## Si0.5Ge0.5(100)-(2×1), with one H on each dimer atom, surface Ge atom (bonded to H and 2 Ge, and to C of the adsorbate; 0.1 Å above the adsorbate-free surface's top heavy atom) beside reacted CO (inserted into a surface Ge-Si bond), coverage 0.82 per nm²
r²SCAN+rVV10 results
remark: one random arrangement of the alloy; other products may be lower
length of the Ge–H bond: 1.54 Å
d(Ge–Ge): 2.44 Å
substrate–adsorbate bond distance d(Ge–C): 2.06 Å